Simulation summary

HSEsol gives alpha-SnO (No. 129) (under uniaxial strain of -3% in the [110] direction) a calculated band gap of 0.00 eV. In the lab, unstrained SnO (P4/nmm) shows a band gap of 0.7 eV. r2SCAN predicts that InGaAl2O6 (No. 148) (under uniaxial strain of -1% in the [0001] direction) (remark: without LO-TO splitting) has a highest optical phonon frequency at Γ of 718 cm^-1. LDA predicts that ordered Ge0.5Si2.5C (No. 38) (P = 3 GPa) has a calculated band gap of 0.00 eV. HSE12s gives Sc2AlO (No. 194) a lowest optical-branch frequency at the BZ center (negative for an imaginary mode) of 99.39 cm^-1.